With HSE06@PBE, we obtain for defect chalcopyrite CdGa2Se4 in I-4 a calculated bandgap of 2.26 eV. When it is measured, the band gap is 2.43 eV (single crystal, photoelectric measurements).
With HSE06@PBE, we obtain for zinc silicate phase II a calculated bandgap of 4.46 eV. In the lab, Zn2SiO4 (willemite, R-3) shows a band gap of 5.4 eV.
With DFT (PBE), we obtain for La₂PtAlSn₂ in Imm2 (biaxially strained by +2.4% in the (001) plane) a calculated bandgap of 0.00 eV.
With DFT-LDA, we obtain for trigonal selenium (biaxially strained by -1% in the (0001) plane) a calculated bandgap of 0.27 eV. Experiment gives unstrained Se (P3121) a band gap of 1.74 eV.